Simulation summary

6R-TaSe₂ / r2SCAN-L / calculated band gap 0.00 eV [experimental value: TaSe2 (2H, P63/mmc): band gap 0 eV (a metal, no gap)]
MnNi₇ (space group Im3̄m), on the lattice of MnFe7 / hybrid DFT (HSE06) / net moment 1.45 μB per atom
Li₂InNiF₈ (space group Cmmm), at 6 GPa / PET-OMat-S (machine-learned potential) / volume 10.7 Å³ per atom
AcRuCoO₆ (space group P312) / vdW-DF2 / net moment 0.22 μB per atom
CaFe2B2 (space group I4/mmm) / HISS / calculated band gap 0.00 eV
NiPt₆In (space group P4/mmm) / DFT (r2SCAN) / density of states within about 0.2 eV of the Fermi level 1.203 states/eV per atom
Pb₄MgSeTe₄ (space group I4/mmm) / DFT (r2SCAN) / calculated smallest direct gap 1.285 eV
NbV₄Rh (space group F4̄3m), +3% uniaxial strain along [001] / DFT (r2SCAN) / volume 14.3 Å³ per atom
In2ScAlO6 (space group C2/m) / WC / hole mass (harmonic mean over directions) 1.289 m_e
HfN (space group P-62m), +3% biaxial strain in the (0001) plane / hybrid DFT (HSE06) / calculated band gap 0.00 eV [experimental value: unstrained HfN (Fm-3m): band gap 0 eV (a metal, no gap)]
CdInBiTe (space group R3m) / DFT (PBEsol) / lowest optical phonon at the zone centre (negative if imaginary) 23.44 cm⁻¹
Sn₂Zr₂O (space group P4/mmm) / DFT (r2SCAN) / density 7.269 g/cm³ / mean distance to the nearest neighbour 2.457 Å / lattice constant a 4.402 Å / lattice constant c 5.140 Å / mean distance from the Sn site to its first shell of neighbours 3.190 Å
La4NiPt3Sn2 (space group Cm), +1% biaxial strain in the (010) plane / LDA (VWN) / density of states within about 0.2 eV of the Fermi level 0.705 states/eV per atom
InBiS (space group C2/m) / DFT-LDA / calculated smallest direct gap 0.402 eV
In6S2Se2Te5 (space group C2/m), on the lattice of Sb6S2Se2Te5 / DFT-LDA / calculated band gap 0.00 eV
BaNi3 (space group R-3m) / DFT (PBEsol) / energy of formation -0.01 eV per atom